First-principles data

1. hexagonal GaN, O_N–Li_Ga pair, spin magnetic moments of 1 and 0 μB in charge states 0 and -1, respectively: HISS (remark: this method missed its lab check) transition level above valence band (0/-1) 1.14 eV, transition level below conduction band (0/-1) 2.92 eV
2. reaction Ru(Me-amd)2(CO)2* → Ru(Me-amd)2(CO)* + CO* on Ru(0001) precovered with 12.6 Si per nm², 1.59 nm² cell, Me-amd: N,N'-dimethylacetamidinate: optB88-vdW//rev-vdW-DF2 (remark: the same calculation in rev-vdW-DF2 missed its lab check on clean surfaces' barriers; the layer has a lower arrangement that the search missed; the surface itself rearranges; the layer rearranges into a lower form than its reference; the search may have missed a lower arrangement of the layer; the clean surface was searched harder than the layer; DFT didn't follow the whole path; it binds differently on the clean surface) energy of the transition state less that on the clean surface, both relative to the gas 3.78 eV
3. gaseous MeN=CH2, name: N-methylmethanimine: binary-encounter-Bethe (BEB) theory on G0W0 levels//ωB97X-D3(BJ) (remark: not checked against measurements) total electron-impact ionization cross section at 100 eV 7.51 Å², total electron-impact ionization cross section at 200 eV 6.01 Å², total electron-impact ionization cross section at 500 eV 3.55 Å², total electron-impact ionization cross section at 1000 eV 2.15 Å²
4. non-crystalline In-Ga oxide of metal composition In:Ga = 1:1, O atom (bonded to 1 In and 2 Ga; 3.73 Å from the defect) at an O vacancy (charge 0; the missing O was bonded to 1 In and 2 Ga; nearest metals In at 1.5 Å, Ga at 1.8 Å, Ga at 2.5 Å, Ga at 3.0 Å and Ga at 3.6 Å): DFT (r2SCAN) (remark: such values missed their lab check; a learned potential made the glass) quadrupole coupling C_Q of ¹⁷O 4.52 MHz, field-gradient asymmetry η 0.40
5. Pt (Fm-3m), Nb solute substituting for Pt at the 60° dislocation with Burgers vector 1/2⟨110⟩, b = 1/2⟨110⟩, ξ ∥ ⟨110⟩, (111) glide plane, defect repeated periodically every 8.3 Å along the line: RPBE on PBEsol geometries (remark: the same calculation in r2SCAN missed its lab check in other metals) binding energy to the dislocation (positive if they attract) 0.07 eV
6. clean (110) surface of InP, reaction H2O(g) → OH* + H* (dissociative adsorption; OH goes to the In atom and H to the P atom) at two top atoms that face each other across a trough (bare In and bare P), cell area 1.47 nm²: RPBE//r²SCAN+rVV10 (remark: r2SCAN+rVV10 missed its lab check on barriers) activation barrier (from the adsorbed state) 0.84 eV, transition-state energy (relative to the separated reactants) 0.36 eV, reverse barrier 0.19 eV
7. single SnSe sheet adopting the SnS crystal structure, at -2% biaxial strain, in a form that is relaxed from a start with the two planes slid opposite ways, and the metals close together between the chalcogens, on the polar form's lattice: DFT (r2SCAN) (remark: not checked against measurements) energy relative to the polar form 195.56 meV per 4-atom cell
8. rutile MgF2 (P42/mnm), Ba on Mg's site: hybrid DFT (HSE06) (remark: the host's gap may be too narrow) transition level above valence band (+1/0) 0.32 eV, transition level below conduction band (+1/0) 9.15 eV
9. bare Si0.5Ge0.5(100), with buckled dimers (p(2×2)), F atom (bonded to Si of the surface) of reacted NF3 (split into FN (on Ge and Si), F (on Si) and F (on Ge)), coverage 0.82 per nm²: r²SCAN on r²SCAN+rVV10 geometries (remark: one random arrangement of the alloy; other products may be lower) Bader charge of F (ground state) -0.85 e, Bader charge of F (with the core hole, counting its charge) -0.05 e, adsorbate's gain of Bader electrons with the core hole (which overstates the charge transfer) 0.20
10. β-Si3N4 (P63/m), Hf on Si's site next to P on Si's site, in its lowest form at each charge: hybrid DFT (HSE06) (remark: its two charges lie on unlike sites or axes; not checked against measurements) transition level above the valence band top at a hydrostatic volume change of -1.5% (-1/-3) 4.651 eV, transition level above the valence band top at a hydrostatic volume change of +1.5% (-1/-3) 4.594 eV, transition level above the valence band top at -2% biaxial strain in the (001) plane (-1/-3) 4.796 eV, transition level above the valence band top at +2% biaxial strain in the (001) plane (-1/-3) 4.438 eV, transition level above the valence band top at -1% strain under uniaxial stress along [100] in the most favourable orientation (-1/-3) 4.673 eV, transition level above the valence band top at +1% strain under uniaxial stress along [100] in the most favourable orientation (-1/-3) 4.684 eV
11. O–O bond cleavage (O2* → 2 O*) on Ir(111) at a Cp precoverage of 1.9 per nm², supercell area of 1.61 nm²: RPBE//rev-vdW-DF2 (remark: the layer has a lower arrangement that the search missed) reverse activation barrier from the separately adsorbed products 2.01 eV
12. clean rutile TiO2(110) slab, ordered monolayer of the carboxylic acid C3H6O2 (R-COOH → RCOO* + H*, R = ethyl, H* on a surface anion), packing density 2.61 molecules/nm², 1 per supercell: r²SCAN+rVV10 on rev-vdW-DF2 geometries (remark: this kind of calculation missed its lab check; sensitive to the slab's thickness; such changes were mostly too negative) change in work function on coating (the step in the vacuum level, with no band bending) -1.67 eV
13. MgSe4Zn3 (P-43m), point defect As_Se, atomically ordered alloy: DFT (r2SCAN) (remark: this charge state isn't settled) Bader charge of the As atom (defect charge +1) -0.64 e
14. H-passivated Ge(111), reaction GeH3SiH3(g) + H* → SiH3* + GeH4(g) (exchange with a surface group; the two bonds swap partners) at a surface Ge atom, 1.25 nm² supercell: ωB97M-V//r²SCAN+rVV10 (remark: not checked against measurements) activation barrier (from the adsorbed state) 2.55 eV, transition-state energy (relative to the separated reactants) 2.27 eV, reverse barrier (from the adsorbed products) 2.76 eV, overall barrier (largest rise from any state to a later one, desorption included) 2.55 eV
15. reaction Ti(N(CH3)2)3(Cp)* → Ti(N(CH3)2)2(Cp)* + N(CH3)2* on Si-terminated C54-TiSi2(111) precovered with 13.2 H per nm², supercell area of 1.82 nm²: rev-vdW-DF2 (remark: this method missed its lab check on clean surfaces' barriers; the surface itself rearranges; counts from the reactant's rearranged layer; the top may be too high, as its layer is in a higher form than the reactant's; the search may have missed a lower arrangement of the layer; may include a further rebuilding of the surface; it binds differently on the clean surface) energy of the transition state less that on the clean surface, both relative to the gas 0.85 eV
16. a Ga dangling bond (backed by three N) near the interface of SiO2 on the polar faces of GaN, 0.7 Å into the GaN from interface 1, the Ga face, (0001), of GaN against SiO2, total charge 0, reaction: among the atoms of Ga-H + H2O, a step that breaks Ga-H and O-H and forms Ga-O, Ga-H and H-H: HISS + transition-state theory with a kT/h prefactor (remark: one path at one site in one model; a more direct path may be much lower; not checked against measurements) log10 of the zero-point-corrected forward rate per second (at 125 °C) -0.1, log10 of the zero-point-corrected forward rate per second (at 400 °C) 5.4
17. heavily C-doped GaAlAs2 (P-4m2) with 3.12% substitution on the Al sublattice (3.4×10²⁰ cm⁻³), ordered alloy, periodic dopants in charge state q = 0, undoped lattice parameters from r2SCAN, w/o SOC: DFT (r2SCAN) (remark: not checked against measurements) shift of the valence band edge on doping (aligned at the host's cores) 0.003 eV, spectral weight kept by the valence band edge 99 %, share of the valence band edge on C 0.3 %, shift of the conduction band edge on doping (aligned at the host's cores) -0.039 eV, spectral weight kept by the conduction band edge 94 %, share of the conduction band edge on C 1.2 %
18. a Ge vacancy near the interface of HfO2 on Ge(001), 1.8 Å into the Ge from interface 1, the upper (001) face of Ge against HfO2, at a site bonded to 4 Ge: HISS (remark: one site in one model; shallow levels aren't counted; the defect moves or rebonds away from this site; includes a wider rearrangement of the stack) stable charge with the Fermi level at the VBM of Ge 4 e, stable charge with the Fermi level at the CBM of Ge 2 e
19. bare tetragonal SrTiO3(001), TiO2-ended, ordered monolayer of the alcohol C8H18O (R-OH → RO* + H*, R = octyl, H* on a surface anion), packing density 4.95 molecules/nm², 3 per supercell: BEEF-vdW on rev-vdW-DF2 geometries (remark: not checked against measurements) reaction energy per molecule (from the uncoated surface and the gas, negative if favourable) -1.56 eV
20. subsurface O migration toward the (100) surface of W, 1.2 × 10¹⁴ O atoms/cm², migration from the most favorable site 2.15–4.3 Å deep to the most favorable one no deeper than 2.15 Å: RPBE on rescaled rev-vdW-DF2 geometries (remark: the same calculation in rev-vdW-DF2 missed its lab check) overall barrier (without zero-point energy) 0.10 eV
21. 4H-SiC (P63mc), B on C's site next to Sc on Si's site, in its lowest form at each charge: hybrid DFT (HSE06) (remark: not checked against measurements) lowest principal value of the elastic dipole (positive if it expands the crystal) (charge -1, Fermi level at the valence band top) 14.0 eV, middle principal value of the elastic dipole (positive if it expands the crystal) (charge -1, Fermi level at the valence band top) 21.8 eV, highest principal value of the elastic dipole (positive if it expands the crystal) (charge -1, Fermi level at the valence band top) 22.9 eV
22. Ir atom dissolved interstitially in amorphous GeS2, defect charge +3, E_F at mid-gap, mean over cells (lowest-energy site in each): PBEsol on r²SCAN geometries (remark: not checked against measurements; a learned potential made the glass; charge or spin leaves the guest in some cells; the guest binds to a flaw of the glass in some cells) solution energy (against bulk Ir) 2.54 eV, solution energy (against a free Ir atom) -5.83 eV
23. non-crystalline Ga-Zn oxide of metal composition Ga:Zn = 1:1, O vacancy holding one H (charge 0; as H on metal; the missing O was bonded to 2 Ga and 2 Zn; nearest metals Ga at 1.7 Å, Ga at 1.9 Å, Zn at 2.2 Å, Zn at 2.4 Å and Zn at 3.5 Å): LAK on r²SCAN geometries (remark: not checked against measurements; a learned potential made the glass; this form is never the stable one in HSE06) standard deviation of the whole ESR pattern from In, Ga and H hyperfine splittings 88.7 mT, standard deviation of the whole ESR pattern from In, Ga and H hyperfine splittings (without the nucleus that adds most) 11.8 mT, participation ratio of the spin (as a share of a cell of about 160 atoms) 0.043
24. γ-InSe (R3m) doped with Cl on 2% of the Se sites (3.4×10²⁰ cm⁻³), bulk layered crystal, neutral dopants (q = 0) in a periodic array, site coordinated by 3 In in the higher-z half of its layer, cell vectors fixed at the undoped r2SCAN+rVV10 lattice, no spin-orbit interaction: LAK on r²SCAN+rVV10 geometries (remark: the same calculation in HSE06 missed its lab check) theoretical change in the band gap on doping (between the host-like band edges) -0.031 eV
25. gas-phase abstraction pathway from Ti(CH3)Cl3 + SiH3 to Ti(CH3)Cl2 + SiH3Cl: ωB97M-V//ωB97X-D3(BJ) Eckart tunneling factor at the highest transition state (100 °C) 1, Eckart tunneling factor at the highest transition state (200 °C) 1, Eckart tunneling factor at the highest transition state (300 °C) 1, Eckart tunneling factor at the highest transition state (400 °C) 1
26. α-cristobalite SiO2(101) surface with 4.9 single silanol groups/nm², reaction O-SiH(NMe2)(OH)* + H2O → O-SiH(OH)2* + HNMe2 (co-reactant's ligand exchange; following O-H* + SiH(NMe2)3 → O-SiH(NMe2)2* + HNMe2 and then O-SiH(NMe2)2* + H2O → O-SiH(NMe2)(OH)* + HNMe2; the grafted Si is bonded to one O of the surface), cell area 1.63 nm²: transition-state theory on HSE06-D3(BJ)//r²SCAN+rVV10 with a CCSD(T) cluster correction (remark: r2SCAN+rVV10 missed its lab check on barriers; a higher saddle may lie on the way) log10 of the rate constant of crossing the barrier in s⁻¹ (from the adsorbed state, 300 °C) 4.0, log10 of the rate constant of crossing the barrier in s⁻¹ (from the adsorbed state, 400 °C) 5.2
27. amorphous LaAlO3, one He atom, at one cell's bottleneck, in a ring of 2 Al, 2 La and 4 O atoms, centred 1.79 Å from the nearest atom of the undisturbed glass, closest contact He to O 2.08 Å: transition-state theory on r²SCAN+rVV10 (remark: not checked against measurements; a learned potential made the glass; uncertain by an order of magnitude or more; a real film may be far more permeable) log10 of the permeability in mol/(m s Pa) (that cell's, dilute gas, 25 °C) -31.0, log10 of the permeability in mol/(m s Pa) (that cell's, dilute gas, 200 °C) -24.5, log10 of the permeability in mol/(m s Pa) (that cell's, dilute gas, 400 °C) -21.2
28. baddeleyite-type HfO2, Ta_Hf–Sc_Hf pair, charge +1, spin 1/2, about C1 symmetry, nucleus: Sc with 7 O at 2.05 to 2.31 Å, part of the defect, 2.19 Å from the atom with the most spin: hybrid DFT (HSE06) (remark: not checked against measurements) quadrupole coupling eQVzz/h of ⁴⁵Sc -14.2 MHz, field-gradient asymmetry η 0.33
29. an extra Ir atom in amorphous Hf2Si2O5N2, mean over cells' lowest sites: PBEsol on r²SCAN geometries (remark: not checked against measurements; a learned potential made the glass) transition level above valence band (+3/+1) 0.61 eV, transition level above valence band (+1/-1) 1.48 eV
30. AlAu (P21/m), rearranged defect that replaces one Au with N, unit cell angle β = 92°: PBEsol + defect scattering theory (remark: not checked against measurements; less reliable, as a host atom has left its site) residual resistivity in the dilute limit (averaged over directions) 25.3 μΩ cm per at.%
31. amorphous In-Ga-Zn-O (In:Ga:Zn = 1:2:1), O atom (neighbours Ga at 1.81 Å (which has 4 O), Ga at 1.85 Å (4 O), In at 2.31 Å (3 O); 3.57 Å from the defect) at an O vacancy holding one H (charge -1; as H on metal; the missing O was bonded to 1 In, 1 Ga and 1 Zn; nearest metals In at 1.6 Å, Zn at 1.9 Å, Ga at 2.1 Å, Ga at 3.1 Å and Ga at 3.3 Å): LAK ΔSCF on r²SCAN geometries (remark: not checked against measurements; a learned potential made the glass; it may ionize in a larger cell; metals trap two of the electrons, and in HSE06 such forms are almost never as stable as charge +1; includes a lasting rearrangement of the glass; without the cell's charged background, about 0.2 eV higher per unit of positive charge) core-level O 1s binding-energy shift (relative to its element's mean in the defect-free film) -0.34 eV
32. the reaction AlF* → Al* + F* on Al-terminated D023-ZrAl3(110): optB88-vdW//rev-vdW-DF2 (remark: the same calculation in rev-vdW-DF2 missed its lab check) activation barrier from the adsorbed reactant 0.24 eV, energy of the transition state relative to the gas-phase reactant -1.31 eV